Q: What does HSE06 give for tetragonal BeCdGe2P4 (001) (I-4) (top layer half a layer of P, then BeGe, from the bulk band edges)?
A: The electron affinity is 4.22 eV.